DFT-PBEsol predicts that a neutral P vacancy (next to 2 Al and 2 In) in In4AlP3As2 in Imm2 (30-atom cell, from the pure elements) (remark: doubtful: it relaxed to a cell whose proportions differ from the given one's by over 8%) has a ΔE_f of 3.08 eV.
r2SCAN+D3(BJ) predicts that a neutral vacant O site (Va(O)) in portlandite (CaH2O2) (45-atom supercell, referenced to the pure elements) has a ΔE_f of 4.32 eV.
DFT-r2SCAN gives a neutral H interstitial in Sr3CuSn3 in P-1 (28-atom cell, from the pure elements) a ΔE_f of 0.04 eV.
DFT-r2SCAN gives a neutral vacant Ti site (Va(Ti)) in monoclinic TiNi3Si4 in Pm, No. 6 (32-atom supercell, referenced to the pure elements) a ΔE_f of 2.18 eV.
DFT-HSE06 gives neutral interstitial O (O(i)) in tetragonal TiCu2Ge in P4/mmm, No. 123 (32-atom supercell, referenced to the pure elements) (remark: doubtful: it includes the strain energy of another functional's geometry) a ΔE_f of -3.05 eV.
optB88-vdW predicts that a neutral Ge vacancy (site 3 of 3) in Pd2Ni12Ge7 in P-6 (42-atom cell, from the pure elements) (remark: doubtful: it includes the strain energy of another functional's geometry) has a ΔE_f of 1.48 eV.
DFT-PBEsol gives neutral Ga on the In site (Ga(In)) (site 2 of 5) in monoclinic ordered In0.625Ga0.375As in Pm, No. 6 (32-atom supercell, referenced to the pure elements) a ΔE_f of -0.18 eV.
DFT-HSE06 predicts that a neutral vacant Br site (Va(Br)) in tetragonal Cs2Rb2OBr2 in I4/mmm, No. 139 (35-atom supercell, referenced to the pure elements) (remark: doubtful: it includes the strain energy of another functional's geometry) has a ΔE_f of 4.22 eV.
DFT-HSE06 predicts that a neutral vacant Sb site (Va(Sb)) (site 2 of 5) in monoclinic ordered In0.6Al0.4Sb in Cm, No. 8 (30-atom supercell, referenced to the pure elements) (remark: doubtful: it includes the strain energy of another functional's geometry) has a ΔE_f of 2.98 eV.
DFT-PBEsol predicts that a neutral Ru-on-Cu antisite (site 1 of 3) in RuCu3Al8 in C222 (36-atom cell, from the pure elements) has a ΔE_f of 0.07 eV.
DFT-r2SCAN gives a neutral vacant P site (Va(P)) in tetragonal CaPt3P in I4mm, No. 107 (25-atom supercell, referenced to the pure elements) a ΔE_f of 2.55 eV.
vdW-DF2 predicts that a neutral O vacancy (next to 2 Co) in Ba2LaCo2TaO8 in P4/mmm (28-atom cell, from the pure elements) (remark: doubtful: it includes the strain energy of another functional's geometry) has a ΔE_f of 4.30 eV.